* FeRu₅Al₄ in P4/mmm: r²SCAN site magnetic moment (max.) 3.07 μB, saturation magnetisation μ_0M_s 0.00 T, unsigned degree of spin polarisation at EF 0.00 %, energy of the lowest non-ferromagnetic order relative to the ferromagnetic state -52 meV per magnetic atom
* Zr3NS4O17F5 in P1: r²SCAN K0 24 GPa
* Cu₂MgO₄ in Fd3̄m: r2SCAN+U K0 171 GPa
* Ca₂C₃ in C2/m: the RPA on formation and cohesion (on r2SCAN's orbitals) E_f (RPA) -0.24 eV atom⁻¹, atomisation energy per atom within the random phase approximation (RPA) 5.13 eV atom⁻¹
* Co3NiSn2 in P-3: r²SCAN mass per unit volume 8.44 g/cm³, ΔE vs. competing phases 87 meV atom⁻¹, E_coh per atom 4.21 eV atom⁻¹, N(EF) 0.50 per eV per atom
* Sr2DyOsO6 in C2/m: HSE (remark: 4f levels left out) calculated lowest direct bandgap 2.39 eV, calculated band gap including spin-orbit coupling 2.05 eV
* NaBaGeTaO₆ (211) in F4̄3m: r²SCAN (remark: may be polar) E_surf 1.71 J m-2
* K₃TiMn₂Sb₃Te in Cm: HSE calculated lowest direct bandgap 1.28 eV